DFT results

Within r2SCAN on HSE06 geometries, Ga on Al's site next to Zn on Al's site in wurtzite AlN (P63mc) (charge +1, spin 1, about Cs symmetry, nucleus: N with 3 Al at 1.87 to 1.91 Å and 1 Zn at 1.93 Å, 3.27 Å from the atom with the most spin, mean of 2 alike) is found to have a quadrupole coupling eQVzz/h of ¹⁴N of 1.55 MHz and a net spin on the atom (in its Voronoi cell) of 0.167 electrons.